Task: estimate the PBEsol + Boltzmann transport with a constant relaxation time result for orthorhombic RhGa3 [Cmcm] (geometry optimized at the r²SCAN level, axis convention a < c < b) (remark: the same calculation in r2SCAN missed its lab check on Hall coefficients for a constant mean free path).
Answer: 295 K ordinary Hall coeff. (low field, B along a, − for electrons, + for holes) 5.50 ×10⁻¹⁰ m³/C, ordinary R_H at 295 K (H ∥ b, low-field limit, negative if electron-like) 3.46 ×10⁻¹⁰ m³/C, low-field ordinary Hall coefficient R_H at 295 K for B ∥ c 2.38 ×10⁻¹⁰ m³/C and low-field ordinary Hall constant at 295 K, averaged over field directions (positive if hole-like) 3.78 ×10⁻¹⁰ m³/C

Q: What does HSE06 ΔSCF on r2SCAN+rVV10 geometries give for a C atom (in C8H25N4Zr; bonded to 3 H and N; one of 8 alike) of reacted Zr(NMe2)4 (turned into C8H25N4Zr (with H from the slab, on Ga and O)) on non-crystalline InGaZnO4 carrying 6.9 OH per nm² of surface (adsorbate coverage of 0.86 per nm²) (remark: not checked against measurements; one small patch, and a learned potential made the glass; the surface is metastable, as it has a lower form; other products may be lower)?
A: The C 1s XPS chemical shift referenced to carbon bonded to 3 H and N in gaseous tetrakis(dimethylamido)zirconium(IV) is -0.54 eV.

Q: What does r2SCAN+rVV10 give for polar orthorhombic HfO2 (S.G. 29, Pca21), 6.25% O site vacancies, uncompensated (zero external stress, Hf32O60 periodic cell, one domain, index 1 for the long axis and 3 for the polar axis, pointing along P relative to fluorite) (remark: not checked against measurements)?
A: The C44 is 97 GPa, the C55 is 98 GPa and the C66 is 140 GPa.

Task: estimate the rev-vdW-DF2//r2SCAN+rVV10 result for the reaction C3H9OSi* + H* → C3H10OSi at a full inhibitor layer of (diethylamino)trimethylsilane (bound by SiMe3(NEt2) + H* → SiC3H9* + C4H11N; 0.7 per nm²) on methylated a-SiO2 representing SiOCH, with surface densities of 2.8 nm⁻² for Si-CH3 and 1.4 nm⁻² for OH (1.45 nm² supercell) (remark: r2SCAN+rVV10 missed its lab check on layers' densities and losses; from a constrained structure, not a true saddle; one patch of a glass that a learned potential made; the products lie above the transition state; the saddle may be that of another motion; the slab may have a lower form).
Answer: kinetic barrier 5.26 eV

Task: estimate the DFT-r2SCAN result for sulfur at the coincidence-lattice interface of rhodium (111) with the titanium-terminated (111) face of TiN (solute in place of Rh, 1.2 Å away from the interface plane, areal density one solute per 1.00 nm², 16:13 cell matching, rotation angle 13.9°, TiN in-plane strains of -0.4% and -0.4%) (remark: not checked against measurements; an idealized interface, with no sites tried inside the TiN).
Answer: impurity segregation energy with respect to the substitutional position in bulk Rh (negative = attractive) -0.74 eV

Q: What does DFT-r2SCAN give for fcc Al(111) substrate with a thin melt-and-quench TiN coating (overlayer of 43 atoms/nm², configurational average (n = 2), 111 Å² surface supercell) (remark: a learned potential made the layer)?
A: The mean Al-N bond length between added atoms and substrate is 1.94 Å and the mean Al-Ti bond length between added atoms and substrate is 2.88 Å.

Q: What does HSE06-D3(BJ)//r2SCAN+rVV10 give for the etch step (*N)2SiF2 + COF2(g) → (*N)SiF3 + *N(COF) (COF2 breaking the Si-N back bond; once the site has reacted with 1 HF) on amorphous Si3N4 with 4.3 F and 4.3 NH per nm² (at the Si that starts bonded to F at 1.58, F at 1.58, N at 1.72 and N at 1.74 Å, whose 1.72 Å bond breaks, 1.16 nm² cell) (remark: its edge-sharing tetrahedra may be unusually reactive; one patch of a glass that a learned potential made; one site of one small amorphous model; the surface is metastable, as it has a lower form)?
A: The computed band gap of the thin slab with adsorbed products, including surface states is 5.05 eV.

Q: What does rev-vdW-DF2 give for Al(C2H5)Cl adsorbed on Al-terminated γ-TiAl(110) (remark: this method missed its lab check)?
A: The formation energy (reference phases: Al(s), CH4(g), HCl(g), H2(g)) is -1.04 eV.

Q: What does PBE0-D3(BJ)//ωB97X-D3(BJ) give for the gas-phase dissociative ionization e⁻ + SnH(NH2)3 → Sn(NH2)3 + H⁺ + 2 e⁻ (remark: not checked against measurements)?
A: The thermochemical threshold E_th(0 K) is 16.45 eV.

Q: What does PBEsol with spin–orbit coupling + Landauer transport give for the (314) twin boundary in C11b WSi2 (remark: the same calculation in r2SCAN missed its lab check on pure metals' clean boundaries; may not be converged; sensitive to the cell, as the crystal has few channels)?
A: The area-normalized resistance is 9.04 fΩ m², the average electron reflection coefficient is 58.2 % and the Landauer conductance per unit area is 0.06439 ×10¹⁵ S/m².

Q: What does ωB97M-V/SMD//B3LYP-D4 give for the wet-etch step in which HF in water breaks the Si-Ge bond of the SiGe cluster model SiH(GeH3)(OH)-GeH3 (associative attack at 1 molar etchant, with 3 more water molecules included explicitly) (remark: this method missed its lab check)?
A: The electronic energy ΔE of the prereaction complex referenced to the free reactants is -37.6 kJ/mol, the electronic energy change from the isolated reactants to the first TS (silicon–fluorine bond formation and 2 hydrogen transfers) is 2.1 kJ/mol, the ΔE_elec of the first intermediate (adduct) vs. separated reactants is -7.5 kJ/mol, the electronic energy change from the isolated reactants to transition state 2 (Si-Ge bond dissociation) is 10.1 kJ/mol, the electronic energy of the second intermediate (bond cleaved, new group on the central atom) relative to the separated reactants is 3.1 kJ/mol and the E(TS3) − E(separated reactants) for the step with 2 H transfers is 17.1 kJ/mol.

Task: estimate the HSE06 ΔSCF result for an N atom (bonded to 1 H at 1.01 Å and 3 Si at 1.77 to 2.02 Å; 2.6 Å from the defect's centre; 3.0 Å into the amorphous Si3N4 from the interface) at an N dangling bond (backed by two Si) (charge -1; 1.3 Å into the amorphous Si3N4 from the interface) in a stack of atomistic model 2 of a layer of SiO2 on top of Si3N4 (remark: atoms' shifts narrowly missed their lab check; one small model of the interface).
Answer: N 1s core-level shift relative to the same atom in the defect-free structure -0.31 eV

Task: estimate the r2SCAN on r2SCAN+rVV10 geometries result for the reaction Si-C + HF → Si-F + H-C of one molecule with one Si-C bond in amorphous SiC:H with a hydrogen content of 42 at.% (simulation cell Si40C44H60) (single typical site, bond length 1.92 Å, first shell of target Si: 4 C, of leaving C: 2 H and 2 Si, angles to the bond at C: 103°, 109°, 120°) (remark: barely checked against measurements; the glass is a bond-switching model; probably about 0.2 eV too low, to judge by coupled cluster on molecules; the highest of 2 saddles).
Answer: TS energy (relative to the isolated molecule and bare glass) 2.13 eV and barrier to reaction from the molecule's energetically most favourable state beside the bond 1.56 eV

Q: What does DFT-HSE06 give for C on the O site (C_{O}) in ZnO (charge 0, spin 1, about C1 symmetry, nucleus: O with 4 Zn at 1.98 to 2.01 Å, 3.15 Å from the atom with the most spin) (remark: the sign means little, as η is near 1)?
A: The ¹⁷O quadrupole coupling constant is -0.27 MHz and the asymmetry parameter η is 0.90.

Task: estimate the RPBE//rev-vdW-DF2 result for AlBrCl2* → AlBrCl* + Cl* on the Al-terminated Al3Ta(110) surface.
Answer: E_TS − E_IS, with the adsorbed reactant as initial state 0.39 eV and transition-state energy referenced to the vapour-phase reactant -1.08 eV

Q: What does r2SCAN + Boltzmann transport with a constant relaxation time give for cubic PdHg [P213] (r2SCAN-relaxed structure) (remark: this method missed its lab check on Hall coefficients for a constant mean free path)?
A: The ordinary low-field Hall coefficient R_H at 295 K (negative for electrons) is -0.737 ×10⁻¹⁰ m³/C.

Q: What does rev-vdW-DF2 give for CHCHCHC* on Al-terminated θ-CuAl2(001)?
A: The net charge of the adsorbed species by Bader analysis is -3.11 e, the adsorption-induced work function change at a coverage of one adsorbate per 1.46 nm² is -0.17 eV and the highest unscaled harmonic adsorbate frequency ω_max is 3007 cm⁻¹.

Task: estimate the optB88-vdW//rev-vdW-DF2 result for Ru(CH2CHCHCH2)* + O* → Ru(CH2CHCHCH)* + OH* on Ru(10-11) (remark: the same calculation in rev-vdW-DF2 missed its lab check).
Answer: transition-state energy relative to the separately adsorbed reactants 1.45 eV

Q: What does a collision-limit estimate on ωB97M-V//PBE0-D3(BJ) with Lindemann falloff give for the gas-phase reaction MoO2F2 → MoO2F + F (remark: not checked against measurements)?
A: The log10 of an upper bound on the rate constant in s⁻¹ at 300 °C, in 100 Pa of N2 is -32.4.

Q: What does DFT-r2SCAN give for an O atom (neighbours Ga at 1.86 Å (which has 4 O), Ga at 1.87 Å (3 O), Ga at 1.99 Å (4 O); 3.68 Å from the defect) at an O vacancy holding one H (charge 0; as H on metal; the missing O was bonded to 1 In and 2 Ga; nearest metals In at 1.9 Å, Ga at 2.0 Å, Ga at 2.3 Å, Ga at 3.2 Å and Ga at 3.6 Å) in amorphous oxide of In and Ga in the atomic ratio 1:5 (remark: a learned potential made the glass; this form is never the stable one in HSE06)?
A: The spin-up minus spin-down s-electron count in the atomic PAW sphere is 0.009 electrons and the p-projected spin density integrated over the atomic PAW sphere is 0.082 electrons.

Task: estimate the PBEsol ΔSCF on HSE06 geometries result for an O atom (bonded to 3 Al at 1.78 to 1.85 Å; 2.5 Å from the defect's centre; 0.7 Å into the amorphous Al2O3 from the interface) at interstitial H (charge -1; 0.3 Å into the amorphous SiO2 from the interface) in a stack of amorphous Al2O3 on an amorphous SiO2 substrate (remark: atoms' shifts narrowly missed their lab check; one small model of the interface; includes a wider rearrangement of the stack; atoms move off their sites).
Answer: O 1s core-level shift relative to the same atom in the defect-free structure -1.45 eV, O 1s ΔBE, initial-state part (with defect minus without, same atom) -1.34 eV and final-state component of the O 1s CLS vs. the same atom in the defect-free cell -0.11 eV

Task: estimate the DFT-PBEsol result for Si on Mo's site at the 1/2⟨111⟩ 71° mixed dislocation in Mo [Im-3m] (Burgers vector 1/2⟨111⟩, line along ⟨111⟩, glide plane (110), one defect per 8.1 Å of line).
Answer: bulk value of the shortest Si bond length 2.71 Å and Löwdin charge of Si in the bulk -0.34 e

Task: estimate the harmonic transition-state theory on RPBE//rev-vdW-DF2 result for Ti(HBr)(NH)Br(ads) → Ti(NH)Br(ads) + HBr(ads) on mixed-terminated (N/Ti) TiN(100) (remark: freeing the products takes more than this barrier; a reactant or product has no intact minimum).
Answer: log10 of the rate constant of the forward reaction in s⁻¹ at 200 °C 11.0, log10 of the rate constant of the forward reaction in s⁻¹ at 300 °C 11.3 and log10 of the rate constant of the forward reaction in s⁻¹ at 400 °C 11.5

Task: estimate the r2SCAN+rVV10 with PBEsol's Born charges and ε∞ result for perovskite SrHfO3 ((111) film at -2% biaxial strain, space group P21/c, pseudocubic axes a ≤ b ≤ c, single domain at 0 K and fixed strain) (remark: not checked against measurements).
Answer: smallest principal component of the static permittivity tensor 22.2, intermediate principal static dielectric constant 23.1 and largest principal component of the total (electronic + ionic) static dielectric tensor 27.6

Task: estimate the PBE0-D3(BJ)//ωB97X-D3(BJ) result for the reaction AuCl(N2)(g) + e⁻ → Au(N2)⁻(g) + Cl(g) (remark: not checked against measurements).
Answer: thermochemical threshold E_th(0 K) 2.09 eV

Q: What does DFT-PBEsol give for La–Y co-doped polar o-phase ZrO2 (Pca2_1) with La on 6.25% and Y on 6.25% of cation sites, compensated by vacancies on 3.12% of O sites (0 GPa, Zr28La2Y2O62 quasirandom supercell, single configuration, single domain, 1-axis on the long axis, 3-axis on the polarization vector as defined from cubic fluorite) (remark: not checked against measurements; the polar phase is strongly distorted)?
A: The C11 is 296 GPa, the C22 is 365 GPa, the C33 is 363 GPa, the C23 is 133 GPa, the C13 is 103 GPa and the C12 is 135 GPa.

Q: What does optB88-vdW//rev-vdW-DF2 give for CH3C(CH)CH3/β-Mo2N(001) (mixed Mo/N termination) (remark: the same calculation in rev-vdW-DF2 missed its lab check; some starts fell apart, so it may be short-lived)?
A: The formation energy with CH4(g) and H2(g) as reference states is 2.32 eV.

Task: estimate the ωB97M-V/SMD//B3LYP-D4 result for the aqueous oxidation of the Ge-Ge bond of Ge(GeH3)(SiH3)(OH)-GeH3 (a cluster model of SiGe) by HO2⁻ (+3 explicit H2O, 1 M etchant, 1-step oxidation) (remark: this method missed its lab check; ωB97M-V's barriers for Ge and SiGe are far above those from measured etch rates).
Answer: gas-phase ΔE_el part of the activation Gibbs energy at 25 °C -65.8 kJ/mol, continuum solvation component of the Gibbs free energy barrier at 25 °C 89.9 kJ/mol, ΔZPE term of the free-energy barrier ΔG‡ at 25 °C 3.8 kJ/mol, thermal enthalpy contribution to the Gibbs free energy of activation at 25 °C 1.1 kJ/mol and −TΔ‡S (25 °C) 53.3 kJ/mol

Task: estimate the RPBE at r2SCAN's lattice result for Ge on Si's site next to interstitial F in diamond cubic Si [Fd-3m] (charge -1, C3v symmetry) (remark: may depend on the cell's size and k-points).
Answer: F–Si bond length at the defect 1.980 Å

Q: What does DFT-r2SCAN give for Sb on the Ga site (Sb_{Ga}) in GaP?
A: The Bader charge on Sb for defect charge state q = +2 is 0.87 e, the Bader charge on Sb for defect charge state q = +1 is 0.80 e, the Bader charge on Sb for defect charge state q = 0 is 0.75 e and the Bader charge on Sb for defect charge state q = -1 is 0.53 e.

Task: estimate the HISS result for an O vacancy near the interface of amorphous Al2O3 on amorphous InGaZnO4 (5.1 Å into the amorphous InGaZnO4 from interface 2, at a site bonded to 2 In + 2 Zn) (remark: one site in one model; includes a wider rearrangement of the stack; not converged with the cell's size; a lower structure may be missing; the same calculation in HSE06 missed its lab check).
Answer: U_eff (q = +1) -1.45 eV

Task: estimate the DFT-HSE06 result for interstitial F in non-crystalline In-Ga oxide of metal ratio In:Ga = 1:2 (site occupied as fluoride at defect charge -1, F shared by two Ga cations 1.91 and 2.29 Å away, electron chemical potential at the CBM, ½F2 reference state) (remark: a learned potential made the glass; not checked against measurements; one site in one model).
Answer: E^f (q = -1) -3.26 eV